Calculated properties

DFT (LDA) run on alpha-O2Te, tellurium-site tungsten (W_Te), 1-in-8 replacement (remark: doubtful: it includes the strain energy of another functional's geometry) finished: substitution energy E_sub = -0.71 eV
optB86b-vdW run on Fe5Al6 [Immm], (001) surface, 17.7 Å film finished: magnetization M = 0.43 μB/atom
DFT-PBEsol run on HfS2, sulfur-site selenium (Se_S) in a sheet, 1-in-24 replacement finished: CBM depth below vacuum = 5.22 eV
DFT-HSE06 run on V3Ni [Pm-3n], Pb substituting for Ni, 1 in 8 finished: DOS near EF (about ±0.4 eV) = 0.794 states/eV per atom
DFT-PBEsol run on Mn3Ni8Sc [P3m1], nickel-site cobalt (Co_Ni) (site 1 of 4), 1-in-24 replacement finished: substitution energy E_sub = 0.08 eV
DFT-HSE06 run on Ga3La [C2/m], gallium-site zinc (Zn_Ga) (site 3 of 3), 1-in-24 replacement finished: DOS near EF (about ±0.4 eV) = 0.195 states/eV per atom
vdW-DF3-opt1 run on Ta2C [P-31m], (10-11) surface, 10.1 Å film finished: DOS near EF (about ±0.2 eV) = 0.514 states/eV per atom
DFT-HSE06 run on CoNiSi3Zr3 [Amm2], nickel-site iron (Fe_Ni), 1-in-6 replacement finished: DOS near EF (about ±0.4 eV) = 0.438 states/eV per atom
DFT-r2SCAN run on RhRuZr4 [P4/mmm] finished: DOS near EF (about ±0.2 eV) = 0.741 states/eV per atom
DFT-r2SCAN run on Pb5CdSe3Te3 [P1], Bi substituting for Te (next to 1 Cd and 5 Pb), 1 in 6 finished: substitution energy E_sub = 1.76 eV
DFT-PBEsol run on Ga4SSeSi2 [I-4] finished: volume = 22.5 Å3/atom
HISS run on C3Hf2N4Zr5 [Cm], neutral missing zirconium atom (v_Zr) (site 1 of 5), 42-atom supercell finished: DOS near EF (about ±0.4 eV) = 0.168 states/eV per atom
DFT-PBEsol run on AlY4Zn3(10-10) [R-3m], slab thickness = 5.8 Å finished: vacuum work function = 3.26 eV
DFT-r2SCAN run on Li3NaO4Pt [Cm] finished: volume = 11.3 Å3/atom
DFT-PBEsol run on Cu2SbTe3(010) [Cc], slab thickness = 22.0 Å finished: γ_surf = 0.18 J m⁻²
r2SCAN+rVV10 run on AsCoTi(010) [Pnma], slab thickness = 3.7 Å finished: vacuum work function = 4.47 eV